Calculated properties

Crystal	Space group	Case	Method	Remark	Result	measured
orthorhombic C₂N₂Se	Cmce, orthorhombic	-	r²SCAN+D3(BJ)	without LO-TO splitting	top zone-centre optical mode 2259 cm⁻¹	-
La3LuCo4Sn2	Amm2	-	DFT (PBEsol)	-	mean density of states in a window of roughly ±0.2 eV centred on EF 0.892 states/eV per atom; spin polarization P close to the Fermi level -8.89 %; largest atomic spin magnetic moment 0.525 μB	-
beta-V2O5	P21/m	+2% biaxial strain in the (001) plane	B3PW91	-	calculated band gap 3.0 eV	unstrained V2O5 (Pmmn): band gap 2.1 eV
InAlBP3	Imm2	-	MACE-MPA-0 (machine-learned potential)	-	bulk modulus B0 83 GPa	-